First-principles data

Within isotropic Eliashberg theory in r2SCAN, TiNb2C2 (R-3m) is found to have a r2SCAN superconducting transition temperature from isotropic Eliashberg theory of 0.0 K.